First-principles data

compound & space group & case & theory & magnetic moment [μB/atom] \\
\hline
Pt2NiZn & I4/mmm & spins alternating (110) planes & HISS & 0.00 \\
cubic TaCo$_{2}$ & Fd-3m & ferromagnetic & OFR2 & 0.21 \\